Calculated properties

According to r²SCAN, Pd2Pt3Ag in P-3m1 (remark: metallic, and in good metals electrons carry most of the heat) has a bulk/shear modulus ratio of 3.40, a longitudinal acoustic velocity of 4.23 km s⁻¹, a transverse speed of sound of 1.94 km s⁻¹, a mean acoustic wave velocity of 2.19 km s⁻¹, a Debye temperature T_D of 262 K and a minimum phonon thermal conductivity of 0.73 W/(m K).